Calculated properties

Zr4Nb4SnGe3 (Amm2) by GGA-PBEsol (remark: doubtful: the cell and its end members may not have kept one structure) → E_mix (ref. ZrNbSn and ZrNbGe, both I4/mmm) 21.92 meV per atom